{"formula": "3C-SiC", "sg": "F-43m", "case": "interstitial H next to interstitial H, 3C polytype, charge 0, Cs symmetry, atom: the defect's H nearest to C, with 1 C and 1 Si as neighbours", "xc": "r2SCAN", "single-atom (Einstein) wavenumber (stiffest axis, with all other atoms held) [cm-1]": 3172, "single-atom (Einstein) wavenumber (middle axis, with all other atoms held) [cm-1]": 471, "single-atom (Einstein) wavenumber (softest axis, with all other atoms held) [cm-1]": 436}